First-principles data

When substitutional Si on the S site in 1T-PtS2 (1 of 18 replaced) is calculated with DFT-LDA, the calculated gap between filled and empty levels is 0.000 eV. We ran HSE06 hybrid DFT on In substituting for Si (site 6 of 8) in GeSi11 (space group Fmm2) (1 in 33) and found that its calculated gap between filled and empty levels is 0.000 eV.